Computed values

gaseous GaCl3(py), name: trichloro(pyridine)gallium by ωB97M-V//ωB97X-D3(BJ) => carbon 2p content of the orbital containing the added electron in the relaxed negative ion 74 %, nitrogen 2p content of the orbital containing the added electron in the relaxed negative ion 23 %, RMS radius of the excess-electron orbital in the relaxed anion 2.0 angstrom
gaseous ZnMe(hfac), name: (hexafluoroacetylacetonato)(methyl)zinc by ωB97M-V//ωB97X-D3(BJ) => carbon 2p content of the orbital containing the added electron in the relaxed negative ion 62 %, oxygen 2p content of the orbital containing the added electron in the relaxed negative ion 29 %, fluorine 2p content of the orbital containing the added electron in the relaxed negative ion 5 %, residual weight of the relaxed anion's extra-electron orbital after projecting out the occupied free-atom shells 4 %, RMS radius of the excess-electron orbital in the relaxed anion 2.0 angstrom
gaseous HfCl3(Me-amd), name: trichloro(N,N'-dimethylacetamidinato)hafnium by ωB97M-V//ωB97X-D3(BJ) => carbon 2p content of the orbital containing the added electron in the relaxed negative ion 44 %, nitrogen 2p content of the orbital containing the added electron in the relaxed negative ion 20 %, hafnium 5d content of the orbital containing the added electron in the relaxed negative ion 11 %, hydrogen 1s content of the orbital containing the added electron in the relaxed negative ion 9 %, carbon 2s content of the orbital containing the added electron in the relaxed negative ion 5 %, residual weight of the relaxed anion's extra-electron orbital after projecting out the occupied free-atom shells 8 %
gaseous C2F, name: fluoroethynyl radical by ωB97M-V//ωB97X-D3(BJ) => carbon 2p content of the orbital containing the added electron in the relaxed negative ion 88 %, fluorine 2p content of the orbital containing the added electron in the relaxed negative ion 8 %, RMS radius of the excess-electron orbital in the relaxed anion 1.3 angstrom
gaseous tfac, name: the neutral radical of the trifluoroacetylacetonato ligand by ωB97M-V//ωB97X-D3(BJ) => carbon 2p content of the orbital containing the added electron in the relaxed negative ion 55 %, oxygen 2p content of the orbital containing the added electron in the relaxed negative ion 42 %, RMS radius of the excess-electron orbital in the relaxed anion 1.8 angstrom
gaseous GaBr3(py), name: tribromo(pyridine)gallium by ωB97M-V//ωB97X-D3(BJ) => carbon 2p content of the orbital containing the added electron in the relaxed negative ion 74 %, nitrogen 2p content of the orbital containing the added electron in the relaxed negative ion 23 %, RMS radius of the excess-electron orbital in the relaxed anion 2.0 angstrom
gaseous Ru(CO)3(NH3), name: amminetricarbonylruthenium by ωB97M-V//ωB97X-D3(BJ) => carbon 2p content of the orbital containing the added electron in the relaxed negative ion 34 %, ruthenium 4d content of the orbital containing the added electron in the relaxed negative ion 28 %, oxygen 2p content of the orbital containing the added electron in the relaxed negative ion 13 %, carbon 2s content of the orbital containing the added electron in the relaxed negative ion 9 %, residual weight of the relaxed anion's extra-electron orbital after projecting out the occupied free-atom shells 13 %, RMS radius of the excess-electron orbital in the relaxed anion 2.1 angstrom
gaseous InBr3(C2H4), name: tribromo(ethylene)indium by ωB97M-V//ωB97X-D3(BJ) => carbon 2p content of the orbital containing the added electron in the relaxed negative ion 75 %, bromine 4p content of the orbital containing the added electron in the relaxed negative ion 9 %, indium 5s content of the orbital containing the added electron in the relaxed negative ion 7 %, RMS radius of the excess-electron orbital in the relaxed anion 2.0 angstrom